Calculated properties

Compound	Functional	Remark	Thermodynamic threshold (T = 0 K) [eV]
gas-phase dissociative ionization e⁻ + SiH2(NEt2)2 → SiH2(NEt2)⁺ + NEt2 + 2 e⁻	ωB97M-V//ωB97X-D3(BJ)	not checked against measurements	10.03
gas-phase DEA pathway from BH$_2$(NH$_2$) to the fragment anion NH$_2$⁻ and its neutral counterpart BH$_2$	r²SCAN-D4//ωB97X-D3(BJ)	not checked against measurements	5.25